With PBEsol, we obtain for wakefieldite (VYO4) (+2% biaxial strain in the (100) plane, other dimensions held) an electron effective mass of 1.13 m_0. With PBEsol, we obtain for PtRbO6I in P312 (on the lattice of KPtO6I) an elastic stiffness constant C33 of 69.63 GPa, an elastic stiffness constant C44 of 24.18 GPa, a Hill-averaged Poisson ratio of 0.318, a polycrystalline longitudinal sound velocity of 4.423 km s⁻¹, a transverse wave speed c_T in a polycrystalline solid of 2.286 km s⁻¹ and a Debye temperature derived from elastic moduli of 305.1 K. Calculations on Ni3Pt2Mo3Mn2 in P4/mmm with PBEsol (remark: without LO-TO splitting) yield a top zone-centre optical mode of 258 cm⁻¹. With HSE06, we obtain for Sn3Ni3Ag in Cm a density of states within about 0.2 eV of the Fermi energy of 0.319 states/eV per atom. With LDA, we obtain for HfTa2Fe3 in P4/mmm a μ_orb of the most magnetic element of 0.024 μ_B, a Hill-averaged Poisson ratio of 0.361, a polycrystalline longitudinal sound velocity of 4.824 km s⁻¹, a transverse wave speed c_T in a polycrystalline solid of 2.250 km s⁻¹ and a Debye temperature derived from elastic moduli of 314.6 K. With r2SCAN, we obtain for Pd2Co5Pt3 in P3m1 a density of 13.57 g/cc, an average nearest-neighbour interatomic distance of 2.565 Å, a lattice parameter a of 2.688 Å, a unit cell dimension c of 21.38 Å and an avg. NN distance at the Pt site (12 neighbors) of 2.707 Å. With rMS-RPBEl, we obtain for Mg2Nb2O7 in C2/m an electron effective mass of 2.09 m_0. Calculations on Mo2CrNbC2N2 in P-3m1 (+3% uniaxial strain along [11-20]) with PET-OMat-S (machine-learned potential) yield a cell volume per atom of 10.2 Å³/atom. With MACE-MPA-0 (machine-learned potential), we obtain for Pb2Pd2LaCa in P-3m1 a modulus of rigidity (Hill average) of 19.24 GPa, a VRH-averaged elastic modulus E of 51.45 GPa, an elastic stiffness constant C11 of 101.4 GPa, an elastic stiffness constant C12 of 72.95 GPa, an elastic stiffness constant C13 of 29.50 GPa and an elastic stiffness constant C33 of 55.44 GPa. With PBEsol, we obtain for IrCs4S4 in C2/m (-1.5% uniaxial strain along [100]) (remark: not the ground state) a largest atomic spin magnetic moment of 1.232 μ_B, a strain energy of 0.384 meV per atom and a σ_uniaxial (tensile > 0) of -0.241 GPa. Calculations on Ba4AsI5 in Immm with PBEsol yield a modulus of rigidity (Hill average) of 8.78 GPa, a VRH-averaged elastic modulus E of 22.48 GPa, a Hill-averaged Poisson ratio of 0.280, a polycrystalline longitudinal sound velocity of 2.477 km s⁻¹ and a transverse wave speed c_T in a polycrystalline solid of 1.370 km s⁻¹. With r2SCAN, we obtain for PuF3 in P6_3/mmc a largest atomic spin magnetic moment of 4.992 μ_B.